Computed values

r2SCAN (VASP, unrelaxed) gives silicon contacted by amorphous Ti0.33Si0.67 (sample 2) with S in place of Si at site 1 of plane 1 (4 neighboring Si atoms) a segregation energy ΔE_seg vs. bulk of -1.06 eV and a shift in the Schottky barrier for electrons of -0.354 eV. the mean of r2SCAN and BEEF-vdW gives oxygen on a monolayer of Sc on Zr(0001) (remark: may be unconverged) a change in work function at a coverage of 1/4 monolayer of -0.18 eV. ωB97M-V (PySCF) gives the reaction in which F3Si–CH2CHF2 eliminates CH2CHF an energy barrier of 1.260 eV and a ΔEr of -0.406 eV. PET-MAD (a learned potential) predicts that P hopping along Si⁰-Si¹⁺-O at a rough Si(001)/SiO2 interface (entry 29: Si-Si 2.36 Å, Si-O-Si 144°) has an energy after the jump minus energy before of 1.00 eV.